Computed values

Within LDA, the neutral Sc vacancy (V$_{Sc}$) (site 4 of 4) in orthorhombic AlIn$_2$N$_8$Sc$_5$ [No. 21] (48-atom cell, from the pure elements) (remark: doubtful: it includes the strain energy of another functional's geometry) is found to have a formation energy E$_f$ of 9.42 eV.